Formula & Symmetry & System & Theory & Remark & Result \\
\hline
(101) Ni$_4$FeS$_4$ surface & I$\bar{4}$2m & terminated by a half-occupied layer of Ni, with S, Ni, S and NiFe beneath & r2SCAN & - & magnetization integrated within the sphere around each topmost Ni atom 0.45 μB; magnetization integrated within the sphere around each topmost Fe atom 2.57 μB \\
(100) KH surface & Fm$\bar{3}$m & KH-terminated, with KH beneath, from the bulk band edges & HSE06 & - & IP 4.57 eV \\
monoclinic ZrO$_2$ & P2$_1$/c & gallium dopant on a zirconium site complexed with a germanium dopant on a zirconium site (Ga$_{Zr}$–Ge$_{Zr}$) & HSE06 & the host may rearrange around Ga_Zr–Ge_Zr(+1); the host may rearrange around Ga_Zr–Ge_Zr(+2) & charge-state transition level (+2/+1) referenced to the VBM 0.37 eV; charge-state transition level (+2/+1) under the CBM 4.83 eV \\
Hf2Pd2InSb & I-42d & (101) surface, ending in Pd over HfSb, from the bulk band edges & HSE06 & - & electron affinity (EA) 3.64 eV \\
RuSe$_2$ & C2/m & - & r2SCAN+rVV10 & - & overall nucleus-to-nucleus thickness of the 2D sheet 3.31 Å; bulk interlayer spacing 6.04 Å; shortest interlayer contact 3.59 Å \\
BaAu$_2$ & P6/mmm & dilute limit of La doping & r2SCAN & it replaces Ba & ΔH$_{sol}$ at saturation 0.43 eV; change in volume on solute incorporation -10.7 Å³ per solute atom \\
Ca3WO6 & R-3 & Li on Ca's site, in the growth that favours it most & r2SCAN with HSE06 band edges & - & defect formation energy with E$_F$ halfway between the VBM and CBM 0.73 eV \\
(10$\bar{1}$1) CaIr$_2$O$_6$ surface & P$\bar{3}$1m & O-terminated, with O and Ir beneath & r2SCAN & - & theoretical E$_g$(surface) 0.28 eV \\